When near-interfacial V_O defect containing 2 added H atoms, a-Al2O3 on a-SiO2 (2.6 Å into the amorphous Al2O3 from interface 1) is calculated with DFT (r2SCAN) (remark: one site in one model; the passivant doesn't stay bonded at the defect; this method missed its lab check), the H-H bond length (charge state +2) is 0.751 Å, the harmonic H-H stretch wavenumber (charge state +2) is 4261 cm-1, the anharmonic H-H stretch wavenumber (charge state +2) is 4015 cm-1, the harmonic D-D stretch wavenumber (charge state +2) is 3014 cm-1 and the anharmonic D-D stretch wavenumber (charge state +2) is 2890 cm-1.